We ran r2SCAN+rVV10 on wurtzite ZnO with Li on 16.7% of the cation sites and Al on 16.7% of the cation sites (stress-free, one quasi-random Zn32Li8Al8O48 cell, lowest unconstrained path found for polarization reversal in 48 formula units) (remark: not checked against measurements) and found that its polarization reversal barrier is 46.2 meV per formula unit.
We ran LAK on Lu2Au2In (P4/mbm) (remark: not checked against measurements; the lattice has imaginary phonons at 295 K in one or more functionals) and found that its spin-summed Fermi surface area is 18.8 Å⁻², its ⟨v_F⟩ is 6.44 ×10⁵ m/s and its N(E_F) is 0.471 states/(eV atom).
When Si substituting for Ni at the NiAl(110)/Ta-terminated WC-type TaN(0001) coincidence interface (solute coverage 1 atom per 1.51 nm², 13:20 coincidence cell, 16.1° rotation, TaN strained 1.5% and -0.6%) is calculated with r²SCAN (remark: this method missed its lab check; an idealized interface, with no sites tried inside the TaN; the host has moments that may be an artifact; the conductor would break within itself first), the free-surface minus interface segregation energy per solute atom (Rice-Wang, negative = embrittling), with the solute on the TaN fracture surface is -0.48 eV.
We ran r²SCAN on an O vacancy close to the o-Hf0.5Zr0.5O2(100)/a-Al2O3 heterointerface (layer: amorphous Al2O3, distance from interface 2: 0.1 Å, bonded atoms: 2 Al + 1 Hf + 1 Zr) (remark: one site in one model; a broken-symmetry spin state; the same calculation in HSE06 missed its lab check) and found that its Hubbard U of the defect level, U_eff, with q = -1 as the middle charge state is 0.32 eV.
When N out-diffusion at the Mo(111) surface (surface coverage of 5.8 N atoms per nm², 3 per supercell, most weakly adsorbed atom going from its most favorable site no deeper than 2.15 Å to its most favorable surface site, the rest left on the surface) is calculated with r2SCAN+rVV10 on rescaled rev-vdW-DF2 geometries (remark: not checked against measurements), the E_a (overall, without ZPE) is 1.51 eV.
We ran r2SCAN + harmonic transition-state theory on interstitial carbon (C(i)) diffusion in tantalum metal (Ta) (P42/mnm) (approximately isotropic, value for the fastest direction) (remark: this method missed its lab check on diffusivities) and found that its log₁₀ D (D in m²/s) at 100 °C is -19.9, its log₁₀ D (D in m²/s) at 400 °C is -13.6, its log₁₀ D (D in m²/s) at 800 °C is -10.7, its diffusion E_a (local Arrhenius slope, 400 °C) is 1.04 eV and its log₁₀ of the diffusivity prefactor in m²/s at 400 °C is -5.8.
When an O atom (bonded to 3 In; 2.82 Å from the defect) at an O vacancy (charge +2; the missing O was bonded to 3 In and 1 Zn; nearest metals In at 2.3 Å, Zn at 2.4 Å, In at 2.7 Å, In at 2.8 Å and In at 3.0 Å) in amorphous ternary oxide containing indium and zinc in a mole ratio of 2 to 1 is calculated with r²SCAN (remark: not checked against measurements; a learned potential made the glass; includes a lasting rearrangement of the glass; without the cell's charged background, about 0.2 eV higher per unit of positive charge; with the core hole its sign may differ), the ΔE_B(O 1s, initial state) with respect to the pristine-film O average is -0.04 eV and the initial-state O 1s core-level binding energy shift relative to the same atom in the defect-free structure is 0.07 eV.
We ran HSE06 on r2SCAN geometries on an H atom (of a hydroxyl; nearest O at 0.983 and 1.66 Å; its O has Ga at 1.88 Å (which has 4 O), Zn at 2.00 Å (3 O)) at two interstitial H from a split H2 (charge 0; as one H on metal and a hydroxyl; the metals nearest to either H are Zn at 1.7 Å, Zn at 1.7 Å, Zn at 2.3 Å, Ga at 2.4 Å and Ga at 2.6 Å) in InGaZnO4 (amorphous, low density, 5.53 g/cm³) (remark: such values missed their lab check, which had only other elements; a learned potential made the glass) and found that its NQCC C_Q for ²H is 0.234 MHz and its EFG asymmetry parameter η is 0.02.
We ran rev-vdW-DF2//r2SCAN+rVV10 on the reaction Ga(C2H5)3(g) → Ga(C2H5)2* + C2H5* (dissociative adsorption; Ga(C2H5)2 goes to the P atom and C2H5 to the Ga atom) at the two atoms of one dimer (bare Ga and bare P) on clean GaP(001)-(2×4) in the mixed-dimer model (2.36 nm² slab cell) (remark: r2SCAN+rVV10 missed its lab check on barriers) and found that its activation barrier relative to the adsorbed state is 0.45 eV, its E_TS relative to separated reactants is -0.52 eV, its reverse barrier height E_b,rev is 0.89 eV and its overall reaction barrier, maximum energy rise from any state to a subsequent state is 0.45 eV.
We ran r2SCAN+rVV10 on monoclinic P21/c Hf0.75Zr0.25O2 with 12.5% cation-site Gd doping and 3.12% of O sites vacant for charge compensation (fully relaxed, single Hf21Zr7Gd4O62 SQS) and found that its ECN(Gd) is 6.7, its mean Gd bond length is 2.308 Å, its ECN(Hf) is 6.6, its mean Hf bond length is 2.124 Å, its ECN(Zr) is 6.4 and its mean Zr bond length is 2.129 Å.
When the band of the O-H stretch of weakly hydrogen-bonded OH bonded to Si (the higher in wavenumber of 2 such; one mode per cell) at the reacting site before the step In-O-H* + HfCl4 → In-O-HfCl3* + HCl (earlier: InMe3 binds at O-H and loses Me as CH4, then H2O replaces the grafted group's Me with OH, releasing CH4 (twice)) on alpha-cristobalite SiO2 (101) surface carrying 4.9 × 10¹⁴ single silanols/cm² (lateral cell size 1.6 nm²) is calculated with r2SCAN+rVV10 (remark: such values missed their lab check in r2SCAN+rVV10; rough for a hydrogen-bonded group), the Morse-corrected vibrational frequency is 3578 cm⁻¹.
We ran HSE06 on r2SCAN geometries on an O atom (bonded to 2 In, 1 Ga and 1 Zn; 3.52 Å from the defect) at interstitial H (charge +1; as a hydroxyl; nearest metals In at 2.5 Å, Zn at 2.5 Å, Zn at 2.8 Å, In at 2.9 Å and In at 3.0 Å) in amorphous In-Ga-Zn oxide (In:Ga:Zn = 3:2:1) (remark: such values missed their lab check; a learned potential made the glass) and found that its ¹⁷O QCC (C_Q) is 1.61 MHz.
We ran r²SCAN on an O atom (bonded to 1 Ga and 2 Zn; 2.96 Å from the defect) at interstitial H (charge +1; as a hydroxyl; nearest metals Ga at 2.4 Å, Ga at 2.5 Å, Ga at 2.6 Å, In at 2.8 Å and Zn at 2.8 Å) in amorphous oxide with a metal composition of In:Ga:Zn = 2:3:1 (remark: such values missed their lab check; a learned potential made the glass) and found that its ¹⁷O QCC (C_Q) is 4.06 MHz and its EFG asymmetry parameter η is 0.46.
When an O atom (bonded to 3 Ga; 3.33 Å from the defect) at interstitial H (charge -1; as a hydroxyl; nearest metals Zn at 2.4 Å, Ga at 2.4 Å, Ga at 2.4 Å, Ga at 2.5 Å and Ga at 2.7 Å) in amorphous oxide with a metal composition of In:Ga:Zn = 1:4:1 is calculated with r²SCAN (remark: such values missed their lab check; a learned potential made the glass; metals trap two of the electrons, and in HSE06 such forms are almost never as stable as charge +1; includes a lasting rearrangement of the glass), the ¹⁷O QCC (C_Q) is 5.28 MHz and the EFG asymmetry parameter η is 0.39.
When a Zn atom (neighbours O at 1.92, 1.98 and 2.00 Å; H at 1.60 Å; nearest metal Zn at 2.69 Å; 1.6 Å from the defect) at an O vacancy holding one H (charge -1; as H on metal; the missing O was bonded to 1 In and 3 Zn; nearest metals Zn at 1.9 Å, Zn at 2.1 Å, In at 2.3 Å, Zn at 2.4 Å and Zn at 2.8 Å) in amorphous ternary oxide containing indium and zinc in a mole ratio of 1 to 2 is calculated with r2SCAN ΔSCF (remark: not checked against measurements; a learned potential made the glass; it may ionize in a larger cell; metals trap two of the electrons, and in HSE06 such forms are almost never as stable as charge +1; without the cell's charged background, about 0.2 eV higher per unit of positive charge), the Zn 2p binding energy relative to the average for zinc in the defect-free film is 0.22 eV.
We ran HSE on an O vacancy near the interface of HfSiO4 on Si(001) (4.0 Å into the amorphous HfSiO4 from interface 1, the upper (001) face of Si against HfSiO4, at a site bonded to 2 Hf + 1 Si) (remark: one site in one model) and found that its net magnetic moment (spin only) in charge state 0 is 0.00 Bohr magnetons and its shortest distance between neighbouring atoms across the vacancy, Si-Hf, charge state 0 is 2.85 Å.
We ran r2SCAN+rVV10 on the etch step *Zn + *SH + HI(g) → *Zn-I + H2S(g) (HI turning SH into H2S) on zinc-blende ZnS(110), one H2S per outermost Zn, one in three present as SH + H (lateral cell area of 1.22 nm²) (remark: not checked against measurements) and found that its ΔE (separated reactants → separated products) is -0.68 eV, its ΔE (separated reactants → separated products, best site) is -0.70 eV and its ΔE_rxn (separated reactants → adsorbed products, before desorption) is -0.22 eV.
We ran harmonic transition-state theory on r2SCAN+rVV10//rev-vdW-DF2 on the reaction C2* → 2 C* on Al/Co-terminated CoAl(110) precovered with 3.3 I per nm² (simulation cell of 0.91 nm² in the surface plane) (remark: the same calculation in rev-vdW-DF2 missed its lab check on clean surfaces' barriers; the barrier may be too high, as the path starts above the reactants' lowest state; the saddle has no imaginary mode on a rigid slab; the surface itself rearranges; the slab's lower magnetic state isn't used) and found that its log10(k_f/s⁻¹) at 200 °C is -6.8, its log10(k_f/s⁻¹) at 300 °C is -3.4, its log10(k_f/s⁻¹) at 400 °C is -1.0 and its log10 of the reverse rate constant in s⁻¹ at 300 °C, per site at unit coverages is -7.1.
When H2O2-induced Zr–N bond breaking without O–O dissociation at an oxidized zirconium nitride surface in water (cluster model: ZrF3-NH2) (pathway with the entering group first bound to the metal, at 1 M etchant with 3 more explicit waters) is calculated with r2SCAN-D4/SMD//B3LYP-D4 (remark: this method missed its lab check; includes the metal's uptake of water; the metal may hold too few waters), the ΔG(separated reactants → reactant complex) at 25 °C is -141.5 kJ/mol, the ΔG‡(TS1) vs. separated reactants (Zr–O formation, 25 °C) is -124.7 kJ/mol, the G(first intermediate) − G(separated reactants) at 25 °C (intermediate with the bond intact and a new non-water group on the metal) is -130.4 kJ/mol, the G_rel of the 2nd TS (3 H transfers, T = 25 °C, zero at isolated reactants) is -123.8 kJ/mol, the G_rel of intermediate 2 after coordination of a new non-water ligand to the metal and before bond cleavage (25 °C, reference: separated reactants) is -166.8 kJ/mol and the Gibbs free energy of TS3 (Zr-N bond cleavage) relative to the separated reactants at 25 °C is -115.2 kJ/mol.
When a Ga atom (bonded to 4 O and 1 H; to 4 O without the defect; 1.78 Å from the defect) at an O vacancy holding two H (charge 0; as two H on metals; the missing O was bonded to 3 Ga; nearest metals Ga at 1.7 Å, Ga at 1.9 Å, Ga at 2.0 Å, Ga at 3.2 Å and Zn at 3.2 Å) in amorphous Ga-Zn oxide (Ga:Zn = 5:1) is calculated with r²SCAN (remark: such values missed their lab check; a learned potential made the glass; includes a lasting rearrangement of the glass), the C_Q (e²qQ/h) of ⁷¹Ga is 18.5 MHz and the EFG asymmetry parameter η is 0.56.
We ran HSE on a manganese-on-zirconium substitution in monoclinic zirconium dioxide (charge -2, spin 5/2, about C1 symmetry, nucleus: O with 3 Zr at 2.10 to 2.21 Å and 1 Mn at 2.33 Å, 2.33 Å from the atom with the most spin) and found that its principal component of A(¹⁷O) with the smallest absolute value is -4.28 MHz, its ¹⁷O principal hyperfine coupling constant (middle by magnitude) is -4.60 MHz, its largest-magnitude principal value of the ¹⁷O hyperfine tensor is -7.77 MHz and its core correction A_1c to the ¹⁷O Fermi-contact hyperfine coupling is 0.56 MHz.
When the reaction Ru(chd)(CO)3* → Ru(chd)(CO)2* + CO* on Al-terminated RuAl(100) precovered with 6.2 CH3 per nm² (1.61 nm² cell, chd: 1,3-cyclohexadiene) is calculated with rev-vdW-DF2, the d_TS(Ru-C), breaking bond is 2.89 Å, the magnitude of the imaginary vibrational wavenumber at the saddle point, slab kept rigid is 119 cm⁻¹, the net adsorbate charge at the transition state from Bader analysis is -3.14 e and the ZPE difference between transition state and initial state is -0.06 eV.
When a Zn atom (bonded to 5 O; to 4 O without the defect; 3.55 Å from the defect) at an O vacancy (charge +2; the missing O was bonded to 2 Ga and 2 Zn; nearest metals Zn at 2.1 Å, Ga at 2.2 Å, Ga at 2.5 Å, Zn at 2.6 Å and Zn at 3.1 Å) in amorphous ternary oxide containing gallium and zinc in a mole ratio of 1 to 2 is calculated with LAK on r2SCAN geometries (remark: such values missed their lab check; a learned potential made the glass; includes a lasting rearrangement of the glass), the ⁶⁷Zn NQCC (C_Q) is 24.2 MHz.
When a free-standing 1.3 nm thick (0001) film of TaN (P-6m2) (9 atomic layers, both faces Ta-terminated, with 6.7 H atoms/nm² adsorbed in an ordered layer on the top face, 300 K, current along [1-100]) is calculated with PBEsol + non-self-consistent spin-orbit coupling on rescaled r2SCAN geometries (remark: not checked against measurements; a slightly lower magnetic state may exist; for the clean film: functionals differ widely on its moments), the G_bal/G_bal,clean along the same crystal direction is 0.629.